DFT results

Formula & Space group & Case & Functional & Result \\
\hline
Ag4CuIn & P4/mmm & neutral vacant silver site (Va_Ag) (12-fold site), supercell size: 24 atoms, reference: pure elements & PBEsol & formation energy 0.6 eV \\
La8Ag2Al & C2/m & (110) surface, 4.9 Å film & r²SCAN+SOC & calculated band gap 0.0 eV \\